formula & space group & theory & result \\
\hline
InLiSe$_{2}$ & No. 227 & r²SCAN+rVV10 & G 34 GPa; elastic modulus 83 GPa \\
AlAs$_{2}$BeK & No. 119 & HSE & calculated band-gap energy 1.9 eV \\
KLaMn$_{2}$O$_{6}$ & No. 225 & r²SCAN+U & magnetic moment per atom 0.0 μB per atom \\
AlCd$_{2}$CuTe$_{4}$ & No. 82 & HSE & calculated lowest direct bandgap 1.79 eV \\
CsNi$_{2}$P$_{2}$ & No. 12 & r²SCAN & B$_{0}$ 52 GPa \\
ilmenite-type ZnTiO3 & R-3 & r²SCAN & magnetic moment per atom 0.0 μB per atom \\
As$_{4}$Fe$_{2}$IrNiTaTi$_{3}$ & No. 3 & r²SCAN & density 8.90 g/cm³; energy relative to the most stable decomposition products 37 meV per atom; energy of cohesion 5.23 eV atom⁻¹ \\
beta-FeP$_{4}$ & No. 15 & perturbation theory (r²SCAN) & high-frequency dielectric constant used as input to AMSET 16.1 \\